Calculated properties

Q: What does DFT-r2SCAN give for the O atom (of those within 4 Å) whose 1s level changes most at interstitial H (charge -1) in Ga-Zn-O in the amorphous phase (Ga:Zn at. ratio 1:2) (remark: such values missed their lab check; a learned potential made the glass; some sites include a lasting rearrangement of the glass; most sites probably have a lower form)?
A: The ¹⁷O NMR quadrupolar coupling magnitude abs(C_Q), averaged over 8 sites is 4.49 MHz, the min abs(C_Q) of ¹⁷O over 8 sites is 1.36 MHz, the upper end of the range of ¹⁷O C_Q magnitudes across 8 sites is 6.37 MHz and the standard deviation (1σ) of the magnitude of the ¹⁷O quadrupolar coupling constant C_Q over 8 sites is 1.98 MHz.

Q: What does PBE0-D3(BJ) give for gaseous SbMe2(iBu)?
A: The shortest Sb–C bond distance between the central atom and a ligand is 2.157 Å, the longest Sb–C coordination distance at the Sb center is 2.169 Å, the intrinsic atomic orbital (IAO) charge of the central Sb atom is 0.71 e and the QTAIM atomic charge q(Sb) at the central atom is 1.06 e.

Task: estimate the PBE0-D3(BJ)//ωB97X-D3(BJ) result for gaseous SnMe3(SiMe3) (name: trimethyl(trimethylsilyl)tin) (remark: not checked against measurements).
Answer: vertical ionization energy 8.20 eV and AIE 7.41 eV

Task: estimate the DFT-r2SCAN result for the lutetium vacancy on the lutetium-terminated (010) face of LuSi in the CrB structure (ideal cut, lowest-energy termination) (remark: not checked against measurements; uses lower magnetic states in which it wasn't relaxed; this ideal face wouldn't be stable in equilibrium).
Answer: jump attempt frequency along [001] in Vineyard's harmonic transition state theory 20 THz and modulus of the imaginary normal-mode frequency at the saddle-point configuration, jump along [001] 1.7 THz

Q: What does DFT-HSE06 give for NH on Se's site in free-standing monolayer InSe?
A: The equilibrium charge state at midgap is 0.00 e and the only stable charge state q is 0.00 e.

Q: What does RPBE//rev-vdW-DF2 give for the reaction WO2F* → WO2* + F* on Si-terminated tetragonal WSi2(112) (remark: this method puts whole depositions too far uphill; the surface itself rearranges)?
A: The reaction energy for separately adsorbed reactants and products is -0.52 eV.

Task: estimate the r²SCAN+rVV10 result for the reaction Al(CH3)3(g) → Al(CH3)2* + CH3* (dissociative adsorption; Al(CH3)2 goes to the As atom and CH3 to the Al atom) at two bonded surface atoms (bare Al and bare As) on bare AlAs(110) (1.36 nm² cell).
Answer: Bader charge of the reacting As atom at the transition state -2.16 e and Bader charge of the reacting C atom at the transition state -0.77 e

Task: estimate the rev-vdW-DF2 result for the reaction Al(N(CH3)2)Br2* → Al(N(CH3)2)Br* + Br* on Al-terminated Al3Ti(110) (remark: this method missed its lab check).
Answer: activation energy (Ea) relative to the adsorbed reactant state 0.16 eV and TS energy vs. gas-phase reactant -2.41 eV

Task: estimate the DFT (LDA) result for wurtzite AlN containing 8.33 at.% gadolinium relative to total cations ((0001) film at -2% biaxial strain, one quasi-random Al44Gd4N48 cell, single domain) (remark: not checked against measurements).
Answer: stiffness coefficient C11 371 GPa, stiffness coefficient C12 166 GPa, stiffness coefficient C13 126 GPa, stiffness coefficient C33 369 GPa and stiffness coefficient C44 90 GPa

Task: estimate the HSE06 ΔSCF result for an O atom (bonded to 3 Al at 1.74 to 1.77 Å; 5.3 Å into the amorphous Al2O3 from the interface) in a stack of Al2O3-covered, indium-terminated InAs(001) (remark: atoms' shifts narrowly missed their lab check; one small model of the interface).
Answer: O 1s core-level shift with respect to the mean binding energy in the a-Al2O3 interior 0.69 eV

Task: estimate the CCSD(T)//PBE0-D3(BJ) result for the gas-phase reaction Se(OtBu)2 → Se(OtBu) + OtBu (remark: not checked against measurements).
Answer: bond dissociation enthalpy, ΔH_298 252.0 kJ/mol

Q: What does optB88-vdW//rev-vdW-DF2 give for the reaction Al(CH3CH(CH3)O)* → Al* + CH3CH(CH3)O* on Al-terminated γ-TiAl(110) (remark: this method puts whole depositions too far uphill)?
A: The reaction energy for separately adsorbed reactants and products is 0.38 eV.

Q: What does r²SCAN on HSE06 geometries give for a complex of a vacancy on the Zn sublattice and a vacancy on the Zn sublattice in IGZO [P2/m, monoclinic] (Ga and Zn ordered in rows, charge -1, spin 1/2, about C1 symmetry, nucleus: O with 1 O at 1.31 Å and 1 Ga at 2.00 Å, 1.31 Å from the atom with the most spin) (remark: in a test radical the isotropic part was over 25% off the all-electron value)?
A: The ¹⁷O isotropic hyperfine coupling constant is -64.0 MHz and the A_dip(¹⁷O) (A∥ = A_iso + 2A_dip) is -80.6 MHz.

Q: What does HSE06 ΔSCF on r²SCAN+rVV10 geometries give for an O atom (bonded to H and C, and to Zr of the surface; donating an H bond to O) of intact adsorbed EtOH on ZrO2(-111) (monoclinic, clean surface) (coverage 0.75 per nm²) (remark: its lab check passed, but had no case like this)?
A: The O 1s XPS peak position on a binding-energy scale zeroed at the adsorbate-free surface's vacuum level and calibrated with one measured line is 537.70 eV and the binding energy offset of the oxygen 1s photoemission peak from the substrate's own peak is 2.52 eV.

Q: What does ωB97M-V//ωB97X-D3(BJ) give for the gas-phase ion-pair formation e⁻ + Te(SH)2 → Te(SH)⁺ + SH⁻ + e⁻ (remark: not checked against measurements; a ground state's spin is unsure)?
A: The reaction threshold energy from thermochemistry at 0 K is 8.43 eV.

Task: estimate the ωB97X-D3(BJ) result for the gas-phase insertion transition state [GeCl4···SiCl2]‡ leading to GeCl3SiCl3 (singlet path).
Answer: imaginary frequency ν‡ (absolute value) 219 cm^-1 and Hirshfeld fragment charge (first reactant) -0.05 e